Calculated properties

hexagonal Mo5Si3 (molybdenum silicide) (space group P63/mcm, no. 193) by r²SCAN => Mo 4d orbital occupancy per atom 5.4, centroid of the occupied Mo 4d PDOS (EF = 0) -2.90 eV, Si 3p orbital occupancy per atom 2.7, centroid of the occupied Si 3p PDOS (EF = 0) -4.30 eV
Y2IrCu3Ga4 (space group P-4m2) by r²SCAN => Y 4d orbital occupancy per atom 2.0, centroid of the occupied Y 4d PDOS (EF = 0) -2.52 eV, Ir 5d orbital occupancy per atom 8.1, centroid of the occupied Ir 5d PDOS (EF = 0) -2.82 eV, Cu 3d orbital occupancy per atom 9.7, centroid of the occupied Cu 3d PDOS (EF = 0) -3.56 eV
tetragonal B2Fe4MnP (space group I4/mcm, no. 140) by r²SCAN => P 3p orbital occupancy per atom 3.8, centroid of the occupied P 3p PDOS (EF = 0) -5.96 eV
monoclinic Mg-Pt-Au compound Mg8PtAu2 (space group C2/m, no. 12) by r²SCAN => Pt 5d orbital occupancy per atom 9.5, centroid of the occupied Pt 5d PDOS (EF = 0) -3.41 eV, Au 5d orbital occupancy per atom 9.8, centroid of the occupied Au 5d PDOS (EF = 0) -5.26 eV
orthorhombic Ca-La-Pt-Zn compound CaLaPtZn (space group Amm2, no. 38) by r²SCAN => Zn 3d orbital occupancy per atom 10, centroid of the occupied Zn 3d PDOS (EF = 0) -7.44 eV
Sc4Co2Pd (space group R-3m) by r²SCAN => Sc 3d orbital occupancy per atom 1.9, centroid of the occupied Sc 3d PDOS (EF = 0) -1.61 eV, Co 3d orbital occupancy per atom 8.0, centroid of the occupied Co 3d PDOS (EF = 0) -1.58 eV, Pd 4d orbital occupancy per atom 9.2, centroid of the occupied Pd 4d PDOS (EF = 0) -3.93 eV
tetragonal La2Zn4AlGe3 (lanthanum zinc aluminum germanide) (space group P-4m2, no. 115) by r²SCAN => La 5d orbital occupancy per atom 2.4, centroid of the occupied La 5d PDOS (EF = 0) -3.14 eV, La 4f orbital occupancy per atom 0.2, centroid of the occupied La 4f PDOS (EF = 0) -1.79 eV, Zn 3d orbital occupancy per atom 9.9, centroid of the occupied Zn 3d PDOS (EF = 0) -8.23 eV
cubic Nb-W-Sn compound Nb6WSn (space group Pm-3, no. 200) by r²SCAN => Sn 5p orbital occupancy per atom 2.8, centroid of the occupied Sn 5p PDOS (EF = 0) -3.39 eV
Cs5Rb3Cl8 (space group R-3m) by r2SCAN+rVV10 => Cs 5p orbital occupancy per atom 6.0, barycentre of the filled part of the Cs 5p band referenced to the valence band edge Ev -5.86 eV, Rb 4p orbital occupancy per atom 6.0, barycentre of the filled part of the Rb 4p band referenced to the valence band edge Ev -8.32 eV, Cl 3p orbital occupancy per atom 5.8, barycentre of the filled part of the Cl 3p band referenced to the valence band edge Ev -0.35 eV
tetragonal La4ZrP5 (lanthanum zirconium phosphide) (space group I4, no. 79) by r2SCAN+rVV10 => La 5d orbital occupancy per atom 2.0, La 4f orbital occupancy per atom 0.2, centroid of the occupied La 4f PDOS (EF = 0) -1.99 eV, Zr 4d orbital occupancy per atom 2.7, P 3p orbital occupancy per atom 3.9, centroid of the occupied P 3p PDOS (EF = 0) -2.51 eV
triclinic Mn9Te8 (manganese telluride) (space group P1, no. 1) by r2SCAN+rVV10 => Mn 3d orbital occupancy per atom 5.5, barycentre of the filled part of the Mn 3d band referenced to the valence band edge Ev -3.68 eV, Te 5s orbital occupancy per atom 1.9, barycentre of the filled part of the Te 5s band referenced to the valence band edge Ev -11.89 eV, Te 5p orbital occupancy per atom 4.8, barycentre of the filled part of the Te 5p band referenced to the valence band edge Ev -3.45 eV
monoclinic Zr2Co2Ge (zirconium cobalt germanide) (space group C2/c, no. 15) by r²SCAN => Zr 4d orbital occupancy per atom 3.1, centroid of the occupied Zr 4d PDOS (EF = 0) -2.31 eV, Co 3d orbital occupancy per atom 7.9, centroid of the occupied Co 3d PDOS (EF = 0) -2.22 eV, Ge 4s orbital occupancy per atom 1.4, centroid of the occupied Ge 4s PDOS (EF = 0) -9.58 eV
Ba8As3NI4 (space group R-3m) by r2SCAN+rVV10 => N 2p orbital occupancy per atom 4.7, barycentre of the filled part of the N 2p band referenced to the valence band edge Ev -0.29 eV, I 5p orbital occupancy per atom 5.7, barycentre of the filled part of the I 5p band referenced to the valence band edge Ev -3.59 eV
monoclinic Ba-Cu-Ag compound Ba8CuAg2 (space group C2/m, no. 12) by r²SCAN => Ba 5p orbital occupancy per atom 6.0, centroid of the occupied Ba 5p PDOS (EF = 0) -14.56 eV, Cu 3d orbital occupancy per atom 9.9, centroid of the occupied Cu 3d PDOS (EF = 0) -2.56 eV, Ag 4d orbital occupancy per atom 9.9, centroid of the occupied Ag 4d PDOS (EF = 0) -4.74 eV
triclinic Cr2O5 (chromium oxide) (space group P-1, no. 2) by r2SCAN+U+rVV10 => Cr 3d orbital occupancy per atom 3.9, barycentre of the filled part of the Cr 3d band referenced to the valence band edge Ev -4.60 eV, O 2p orbital occupancy per atom 4.6, barycentre of the filled part of the O 2p band referenced to the valence band edge Ev -4.06 eV
fcc Sn by r²SCAN => Sn 5s orbital occupancy per atom 1.7, centroid of the occupied Sn 5s PDOS (EF = 0) -6.49 eV, Sn 5p orbital occupancy per atom 2.2, centroid of the occupied Sn 5p PDOS (EF = 0) -3.42 eV
CrNiPt3 (space group Cmcm) by r²SCAN => Cr 3d orbital occupancy per atom 4.9, centroid of the occupied Cr 3d PDOS (EF = 0) -2.17 eV, Ni 3d orbital occupancy per atom 8.7, centroid of the occupied Ni 3d PDOS (EF = 0) -2.00 eV, Pt 5d orbital occupancy per atom 9.0, centroid of the occupied Pt 5d PDOS (EF = 0) -3.69 eV
monoclinic C2NO2Y6 (space group C2/m, no. 12) by r²SCAN => N 2p orbital occupancy per atom 4.2, centroid of the occupied N 2p PDOS (EF = 0) -3.49 eV
monoclinic Zn2PtBr8 (zinc platinum bromide) (space group C2/m, no. 12) by r2SCAN+rVV10 => Zn 3d orbital occupancy per atom 10, barycentre of the filled part of the Zn 3d band referenced to the valence band edge Ev -5.86 eV, Pt 5d orbital occupancy per atom 8.3, barycentre of the filled part of the Pt 5d band referenced to the valence band edge Ev -3.55 eV, Br 4p orbital occupancy per atom 5.4, barycentre of the filled part of the Br 4p band referenced to the valence band edge Ev -1.98 eV
monoclinic Cd2O14P4Si (space group C2/c, no. 15) by r²SCAN => Cd 4d orbital occupancy per atom 10, barycentre of the filled part of the Cd 4d band referenced to the valence band edge Ev -5.46 eV, Si 3p orbital occupancy per atom 0.9, barycentre of the filled part of the Si 3p band referenced to the valence band edge Ev -6.62 eV, P 3p orbital occupancy per atom 1.1, barycentre of the filled part of the P 3p band referenced to the valence band edge Ev -5.57 eV
C18H20N6O10 (space group C2) by r2SCAN+rVV10 => N 2p orbital occupancy per atom 2.9, barycentre of the filled part of the N 2p band referenced to the valence band edge Ev -5.86 eV
orthorhombic Y-Sc-In compound Y3ScIn (space group Cmcm, no. 63) by r²SCAN => In 5p orbital occupancy per atom 2.7, centroid of the occupied In 5p PDOS (EF = 0) -1.73 eV
hexagonal Sm-Re compound SmRe2 (space group P63/mmc, no. 194) by r²SCAN => Sm 5d orbital occupancy per atom 2.3, centroid of the occupied Sm 5d PDOS (EF = 0) -2.40 eV, Re 5d orbital occupancy per atom 5.9, centroid of the occupied Re 5d PDOS (EF = 0) -2.66 eV
hexagonal Ca-Co-Ga compound CaCo2Ga (space group P63/mmc, no. 194) by r²SCAN => Co 3d orbital occupancy per atom 7.9, centroid of the occupied Co 3d PDOS (EF = 0) -2.36 eV, Ga 4s orbital occupancy per atom 1.4, centroid of the occupied Ga 4s PDOS (EF = 0) -7.08 eV, Ga 4p orbital occupancy per atom 3.0, centroid of the occupied Ga 4p PDOS (EF = 0) -2.83 eV